First-principles data

Within DFT-r2SCAN, Mg2GeS4 [Cmcm, orthorhombic] is found to have a calculated density of 2.45 g/cc, a signed distance to the hull of all other phases (positive above) of 99 meV atom⁻¹ and a cohesive energy per atom of 3.80 eV/atom.